We ran r2SCAN+rVV10 on KSc21Te32 in P2/m and found that its bulk modulus K is 39 GPa.
We ran r2SCAN+rVV10 on triclinic Er6PtCl10 in P-1 and found that its ΔH$_{f}$ is -2.27 eV atom⁻¹.